{"compound": "initially bare β-Si3N4(10-10), then modified (added HF: 6.8 per nm²)", "system": "recoil ejection of SiF2 from the surface, SiF2 recoiling as a unit along the outward normal, bound to the surface by 2 Si–N bonds, its Si initially 2.26 Å below the uppermost atom, 1.32 nm² supercell at 0 K", "method": "r2SCAN meta-GGA", "average Si-N bond length to the surface before the kick [Å]": 1.73, "mean Si-F bond length within the group before the kick [Å]": 1.60, "total Bader charge of the group before recoil [e]": 1.47, "Bader charge on the kicked Si atom before the kick [e]": 3.16, "avg. Bader charge (bonded N neighbors, pre-kick) [e]": -2.29}